We ran hybrid DFT (HSE06) on neutral antisite Cu on the Si sublattice in Cu₂PdSiTe₄ (No. 121) (32-atom host supercell, chemical potentials taken from the elemental phases) (remark: doubtful: it includes the strain energy of another functional's geometry) and found that its formation energy is 0.81 eV.
When a neutral vacant Cu site in CuF₃ (copper(III) fluoride) (No. 182) (24-atom supercell, Cu-rich conditions) is calculated with MACE-MPA-0 (machine-learned potential), the formation energy is 6.59 eV.
When a neutral Cu interstitial defect in TaSn₃S₈ (No. 10) (24-atom host supercell, chemical potentials taken from the elemental phases) is calculated with HSE06+D3(BJ) (remark: doubtful: it includes the strain energy of another functional's geometry), the formation energy is -0.30 eV.
We ran OFR2 on a neutral Al self-interstitial in LaIrAl₆ (No. 123) (32-atom host supercell, chemical potentials taken from the elemental phases) (remark: doubtful: it includes the strain energy of another functional's geometry) and found that its formation energy is 0.60 eV.
When a neutral B interstitial defect in Ti₅Ru₂C₃ (No. 166) (40-atom host supercell, chemical potentials taken from the elemental phases) is calculated with r²SCAN+SOC (remark: doubtful: it includes the strain energy of another functional's geometry), the formation energy is -0.39 eV.
We ran DFT (r2SCAN) on neutral antisite Pt on the Sn sublattice (10-fold site) in PtNi₂Sn₄ (No. 166) (28-atom host supercell, chemical potentials taken from the elemental phases) and found that its formation energy is 0.18 eV.
When a neutral Tl self-interstitial in NaTlSbCl₆ (No. 149) (27-atom host supercell, chemical potentials taken from the elemental phases) is calculated with DFT (PBEsol), the formation energy is -1.74 eV.
When a neutral S self-interstitial in ZrSnS₂Se₂ (No. 8) (24-atom host supercell, chemical potentials taken from the elemental phases) is calculated with PET-OMAD-S (machine-learned potential), the formation energy is 0.22 eV.